First-principles data

Crystal	Symmetry	Case	Functional	Remark	Result
Ta4ZnGaC2	P-6m2	Ge substituting for Ga, 1 in 4	TM	-	density of states within about 0.4 eV of the Fermi level 0.377 states/eV per atom
LaScCu4	Cmmm	Ni substituting for Cu, 1 in 16	HSE06	-	density of states within about 0.4 eV of the Fermi level 0.544 states/eV per atom
ZrMo2VS8	Pmm2	Te substituting for S (next to 2 Mo and 1 V), 1 in 16	r2SCAN+rVV10+SOC	-	density of states within about 0.4 eV of the Fermi level 0.508 states/eV per atom
LaPd4Al3	C2/m	-	AM05	-	density of states within about 0.4 eV of the Fermi level 0.491 states/eV per atom
cubic Zr6AuSn	Pm-3	Ga_Sn, 1 in every 4 substituted	HSE06	-	density of states within about 0.4 eV of the Fermi level 0.647 states/eV per atom
orthorhombic BaZn2Ga5	Immm	-	HSEsol	-	density of states within about 0.4 eV of the Fermi level 0.239 states/eV per atom
monoclinic scandium monogermanide	C2/c	Sn_Ge, 1 in every 14 substituted	SOGGA	-	density of states within about 0.4 eV of the Fermi level 0.521 states/eV per atom
rhombohedral Hf8C4N	R-3m	Si_C (site 1 of 2), 1 in every 8 substituted	PBEsol	-	density of states within about 0.4 eV of the Fermi level 0.374 states/eV per atom
monoclinic Sr2ZnAl3	Cm	Ba_Sr (site 2 of 2), 1 in every 8 substituted	PBEsol	-	density of states within about 0.4 eV of the Fermi level 0.466 states/eV per atom
hexagonal La5CuBi3	P63/mcm	Ca_La (8-fold site), 1 in every 20 substituted	PBEsol	-	density of states within about 0.4 eV of the Fermi level 1.038 states/eV per atom
rhombohedral Ta2Nb2CrC5	R-3m	Hf_Ta, 1 in every 8 substituted	r²SCAN	-	density of states within about 0.4 eV of the Fermi level 0.281 states/eV per atom; spin polarisation near the Fermi level 0.85 %; net spin moment of the cell 9.046 μB; largest spin moment on one atom 2.292 μB
Au3InSnBi	R3	-	r²SCAN	-	density of states within about 0.4 eV of the Fermi level 0.399 states/eV per atom
rhombohedral PtCu3Al	R3m	V_Pt⁰, 35-atom supercell	PBEsol	-	density of states within about 0.4 eV of the Fermi level 0.405 states/eV per atom
tetragonal YNb2Pd9	I4/mmm	V_Pd⁰ (site 3 of 4), 24-atom supercell	AM05	-	density of states within about 0.4 eV of the Fermi level 0.480 states/eV per atom
hexagonal ScV3B8	P6/mmm	v_B⁰ (site 1 of 2), 48-atom supercell	HSE06	-	density of states within about 0.4 eV of the Fermi level 0.244 states/eV per atom
trigonal Ba2SrAu6	P-31m	V_Ba⁰, 27-atom supercell	LDA	doubtful: the average over energy may be far from the value at the Fermi level itself, and can even change the other way	density of states within about 0.4 eV of the Fermi level 0.291 states/eV per atom
TaRu2Pt	P4/mmm	neutral Pt vacancy, 32-atom cell	N12	-	density of states within about 0.4 eV of the Fermi level 0.847 states/eV per atom
trigonal LuPdSn	P31m	V_Sn⁰, 27-atom supercell	HSE03	-	density of states within about 0.4 eV of the Fermi level 0.363 states/eV per atom
cubic triiron aluminide	Fm-3m	Mo_Al, 1 in every 8 substituted	r²SCAN	doubtful	density of states within about 0.4 eV of the Fermi level 0.736 states/eV per atom; spin polarisation near the Fermi level -48.67 %; net spin moment of the cell 57.93 μB; largest spin moment on one atom 2.659 μB
trigonal TaNb5C6	P-3m1	P_C (site 3 of 3), 1 in every 24 substituted	PBEsol	-	density of states within about 0.4 eV of the Fermi level 0.334 states/eV per atom
cubic ScFeGa3	Pm-3m	-	PBEsol	-	density of states within about 0.4 eV of the Fermi level 0.506 states/eV per atom; spin polarisation near the Fermi level -7.58 %; largest spin moment on one atom 0.345 μB
cubic trivanadium silicide	Fm-3m	-	WC	-	density of states within about 0.4 eV of the Fermi level 1.075 states/eV per atom
Fe5Co6Ga	Immm	neutral Fe-on-Co antisite (next to 6 Co, 6 Fe and 2 Ga), 24-atom cell	PBEsol	-	density of states within about 0.4 eV of the Fermi level 0.699 states/eV per atom; spin polarisation near the Fermi level -46.17 %; net spin moment of the cell 46.45 μB; largest spin moment on one atom 2.794 μB
orthorhombic AuGa	Pnma	Si_Ga, with 12.5% silicon	r²SCAN	-	density of states within about 0.4 eV of the Fermi level 0.250 states/eV per atom
tetragonal TaFePd14	P4/mmm	-	PBEsol	-	density of states within about 0.4 eV of the Fermi level 1.025 states/eV per atom; spin polarisation near the Fermi level -10.18 %; largest spin moment on one atom 3.308 μB
tetragonal Ca2AuGa	P4/mmm	V_Ca⁰, 32-atom supercell	HSE12s	-	density of states within about 0.4 eV of the Fermi level 0.469 states/eV per atom
tetragonal MgLa4Zn	P4/mmm	-	OFR2	-	density of states within about 0.4 eV of the Fermi level 1.256 states/eV per atom
trigonal TiTaNb2Co8	P3m1	Pt_Co (site 4 of 4), 1 in every 24 substituted	r2SCAN+rVV10	doubtful	density of states within about 0.4 eV of the Fermi level 1.190 states/eV per atom; spin polarisation near the Fermi level -19.19 %; net spin moment of the cell 35.37 μB; largest spin moment on one atom 1.796 μB
monoclinic W2STe3	Pm	-	r2SCAN+rVV10	-	density of states within about 0.4 eV of the Fermi level 0.218 states/eV per atom
cubic ZnCuAl4O8	F-43m	-	TASK	-	density of states within about 0.4 eV of the Fermi level 0.224 states/eV per atom; spin polarisation near the Fermi level -98.79 %; largest spin moment on one atom 0.663 μB
cubic Ni7Zn	Fm-3m	Pt_Ni (next to 12 Ni), 1 in every 28 substituted	r²SCAN	-	density of states within about 0.4 eV of the Fermi level 0.971 states/eV per atom; spin polarisation near the Fermi level -63.97 %; largest spin moment on one atom 0.758 μB
tetragonal TaNb2W5	I4/mmm	-	r2SCAN-L	-	density of states within about 0.4 eV of the Fermi level 0.559 states/eV per atom